Simulation summary

compound  space group  system  theory  remark  result
beta-trisilicon tetranitride  No. 176  pair made of a Si antisite on the N site and a Si antisite on the N site, charge -1, spin 1/2, on the N site with 3 Si at a mean 1.73 Å and the N site with 3 Si at a mean 1.73 Å, about C1 symmetry, nucleus: Si with 3 N at 1.75 to 1.81 Å and 1 Si at 2.17 Å, with the most spin  HSE06  this charge is never the stable one  net spin on the atom (in its Voronoi cell) 0.246 electrons; net s spin on the atom (in its PAW sphere) 0.010 electrons; net p spin on the atom (in its PAW sphere) 0.048 electrons; net d spin on the atom (in its PAW sphere) 0.029 electrons
InAlP2:Be (P-4m2, [Be] = 6.8×10²⁰ cm⁻³, 6.25% of In sites)  -  ordered alloy, periodic dopants in charge state q = 0, undoped lattice parameters from r2SCAN, w/o SOC  TASK on r2SCAN geometries  the same calculation in HSE06 missed its lab check; the band edge that is followed isn't the host's outermost in this method  calculated change in the band gap (undoped host with as many holes in jellium) 0.032 eV
CCHCO* dissociation into CHC* and CO* on Pt(111)  -  -  r2SCAN+rVV10//rev-vdW-DF2  not checked against measurements  reaction energy (each species adsorbed separately) -0.14 eV
magnesium aluminium oxide spinel  No. 227  Mg-site Be  r2SCAN with HSE06 band edges + a polaron self-interaction correction  such peaks were too low in GaN  emission peak if radiative (electron capture at charge +1) 4.27 eV
the aqueous cleavage of the Si-O bond of SiF3-OSi(OH)3 (a cluster model of SiO2) by OH⁻  -  1 further explicit water, etchant at 1 mol/L, associative path  DLPNO-CCSD(T)/CBS//B3LYP-D4 plus ωB97M-V/SMD solvation  this method missed its lab check; with so few waters the barrier may be far off  Gibbs energy barrier at 25 °C (largest rise from the reactants or any minimum reached first) 97.7 kJ/mol; log10 of the Eyring rate per bond in s⁻¹ (25 °C, 1 mol/L of etchant) -4.3
excess chlorine atom in a-W64B20N16  -  mean of the per-cell values  r2SCAN  not checked against measurements; an unconverged hop may be higher; leaves out a cell with no converged saddle; a learned potential made the glass  zero-point correction to the activation energy of permeation (from Cl2 gas) 0.04 eV
otherwise bare GaSb(110)  -  reaction In(CH3)2* → InCH3* + CH3* (decomposition of an adsorbed fragment; the group's CH3 moves to a surface Ga atom that is three or more bonds from its site, and its In atom bonds to a surface Ga atom that is bonded to its site) at two bonded surface atoms (Ga-CH3 and Sb-In(CH3)2), 1.58 nm² surface cell  transition-state theory on rev-vdW-DF2//r2SCAN+rVV10  r2SCAN+rVV10 missed its lab check on barriers; the surface rearranged as it relaxed  log10 of the rate constant of crossing the barrier in s⁻¹ (400 °C) 6.8; log10 of the rate constant of crossing the barrier in s⁻¹ (550 °C) 8.1; log10 of the rate constant of crossing the barrier in s⁻¹ (700 °C) 9.0
amorphous Ga-Zn-O with Ga:Zn = 5:1  -  O atom (bonded to 3 Ga; 3.81 Å from the defect) at interstitial H (charge +1; as a hydroxyl; nearest metals Ga at 2.3 Å, Ga at 2.4 Å, Ga at 2.7 Å, Ga at 2.9 Å and Ga at 3.0 Å)  LAK on r2SCAN geometries  such values missed their lab check; a learned potential made the glass  quadrupole coupling C_Q of ¹⁷O 6.22 MHz
InGaZnO4 (amorphous, low density, 5.24 g/cm³)  -  O atom (bonded to 3 In and 1 Zn; to 2 In and 2 Zn without the defect; 2.54 Å from the defect) at an O vacancy with one H 4.2 Å away (charge -1; as H on metal; the missing O was bonded to 2 In and 1 Zn; the metals nearest to the vacant site are In at 1.6 Å, In at 1.8 Å, Zn at 2.2 Å, Zn at 2.6 Å and In at 3.4 Å)  r2SCAN  such values missed their lab check; a learned potential made the glass; metals trap two of the electrons, and in HSE06 such forms are almost never as stable as charge +1  quadrupole coupling C_Q of ¹⁷O 1.87 MHz; field-gradient asymmetry η 0.58
reaction Rh(EtCp)(chd)* → Rh(chd)* + (EtCp)* on Rh(111) precovered with 10.2 H per nm²  -  1.57 nm² cell, chd: 1,3-cyclohexadiene  rev-vdW-DF2  this method missed its lab check on clean surfaces' barriers; any barrier to entering the layer is left out; DFT didn't follow the whole path; the saddle is mainly another motion than the bond's breaking  energy of the transition state relative to the gas-phase reactant -0.74 eV
the gas-phase silylation Ni(Me-amd)2 + Si2H6 → Ni(Me-amd)(SiH3) + SiH3N(C(CH3)(NCH3))(CH3)  -  Me-amd: N,N'-dimethylacetamidinate  transition-state theory with Eckart tunneling on ωB97M-V//ωB97X-D3(BJ)  not checked against measurements; needs a change of spin, so may be far slower; another path, which needs no crossing of spins, may set the rate; a far lower saddle may exist; another path may be far faster  log10 of the reaction probability per collision (100 °C, triplet path, high-pressure limit) -13.0; log10 of the reaction probability per collision (200 °C, triplet path, high-pressure limit) -11.3; log10 of the reaction probability per collision (300 °C, triplet path, high-pressure limit) -10.2; log10 of the reaction probability per collision (400 °C, triplet path, high-pressure limit) -9.4
the reactant complex of the gas-phase insertion RhCl3 + SiF2 → Rh(SiClF2)Cl2  -  singlet  ωB97X-D3(BJ)  a ground state's spin is unsure  entropy at 298 K and 1 bar relative to the separated reactants -158.4 J/(mol K)
α-tellurium(IV) oxide  No. 92  interstitial Pd atom  r2SCAN  the spin is unsure; a lower state may be missing  unpaired electrons (charge +4) 0.0; unpaired electrons (charge +3) 1; unpaired electrons (charge +2) 0.0; unpaired electrons (charge +1) 1; unpaired electrons (charge 0) 0.0; local moment on the Pd atom (charge +3, in its PAW sphere) 0.48 μB
m-zirconium(IV) oxide  -  Zr-site Mo, charge +1, spin 1/2, about C1 symmetry, nucleus: O with 1 Mo at 2.03 Å and 3 Zr at 2.20 to 2.33 Å, 2.03 Å from the atom with the most spin  r2SCAN on HSE06 geometries  -  quadrupole coupling eQVzz/h of ¹⁷O -2.64 MHz; net spin on the atom (in its Voronoi cell) 0.017 electrons
HfSiO4  I41/amd  Co on Hf's site, charge -2, spin 3/2, about Cs symmetry, nucleus: Si with 4 O at 1.60 to 1.63 Å, 3.49 Å from the atom with the most spin  DD-PBE0 on HSE06 geometries  -  net spin on the atom (in its Voronoi cell) 0.003 electrons
a free-standing (001) film of 6 cation layers cut from polar orthorhombic (Pca21) HfO2  -  polar axis c, with 3 H2O taken up on each face per 26 Å² cell, faces named by its polarization as cut  HSE06 on r2SCAN+rVV10 geometries  not checked against measurements; the film left that phase as it relaxed, and what it became depends on the search; some molecules are loosely bound and turn easily; sensitive to the arrangement of H  vacuum level at the polarization's positive face minus that at its negative face 0.89 eV
surface reaction HCOOH_ads → CHOH_ads + O_ads on Mo(321) with 2.7 × 10¹⁴ cm⁻² of preadsorbed CH2CHCH2  -  surface cell area 1.11 nm²  optB88-vdW//rev-vdW-DF2  not checked against measurements  reaction energy (each species adsorbed separately) -1.03 eV
elementary step NH3* → NH2* + H* on Ir(111) precovered with 1.2 cyclopentadienyl groups per nm²  -  surface cell area 1.61 nm²  optB88-vdW//rev-vdW-DF2  the same calculation in rev-vdW-DF2 missed its lab check on clean surfaces' barriers; the clean surface's cell may differ in width  energy of the transition state less that on the clean surface, both relative to the gas 0.18 eV
H interstitial in an amorphous Sn-Zn mixed oxide (Sn:Zn = 1:1 by moles of metal)  -  sample #3, 155 atoms  HISS + transition-state theory with r2SCAN prefactors  a learned potential made the glass; the activation energy is too high, to judge by measurements on In-Ga-Zn oxides  log10 of the defect's diffusivity in cm²/s (charge +1, at 100 °C) -17.1; log10 of the defect's diffusivity in cm²/s (charge +1, at 200 °C) -13.7; log10 of the defect's diffusivity in cm²/s (charge +1, at 300 °C) -11.6; log10 of the defect's diffusivity in cm²/s (charge +1, at 400 °C) -10.2
orthorhombic strontium bismuth tantalum oxide  No. 36  Ta-site C  r2SCAN  -  Bader charge of the C atom (defect charge +3) 2.30 e; Bader charge of the C atom (defect charge -1) 2.33 e
zirconium  No. 194  Na on a lattice site  r2SCAN  not checked against measurements  solution energy (against bulk Na) 1.68 eV
indium monophosphide  No. 216  ordered substitutional alloy with Sb occupying 1/8 of the P sites, neutral In8P7Sb supercell, space group F-43m, (111)[11-2] shear, all other stress components relaxed  r2SCAN  -  strain normal to the plane (at 21% shear strain) -0.3 %; strain normal to the plane (at 24.5% shear strain) -0.5 %; strain normal to the plane (at 28% shear strain) -0.8 %; strain normal to the plane (at 29.8% shear strain) -0.9 %; strain normal to the plane (at 31.5% shear strain) -1.1 %; strain normal to the plane (at 33.2% shear strain) -1.2 %
Ga dangling bond with three N back-bonds plus an added Cl atom near the interface between SiO2 and the polar faces of GaN  -  depth 0.6 Å in the GaN, Ga-polar (0001) face against SiO2, interface 1  HSE06  one site in one model; the passivant doesn't stay bonded at the defect; the defect moves or rebonds away from this site; this method missed its lab check  isotropic Ga-69 hyperfine coupling of the atom with the most spin (charge state -1) 3517.9 MHz
dissociation of adsorbed SiH3CH3 into adsorbed CH3 and SiH3 on the Si-terminated (111) surface of C54 TiSi2 carrying 10.3 Cl atoms per nm²  -  surface cell area 1.36 nm²  r2SCAN+rVV10//rev-vdW-DF2  the same calculation in rev-vdW-DF2 missed its lab check on clean surfaces' barriers; the layer has a lower arrangement that the search missed; the barrier may be too high, as the path starts above the reactants' lowest state; the surface itself rearranges; counts from the reactant's rearranged layer; the top may be too high, as its layer is in a higher form than the reactant's; may include a further rebuilding of the surface; it binds differently on the clean surface  energy of the transition state less that on the clean surface, both relative to the gas 2.36 eV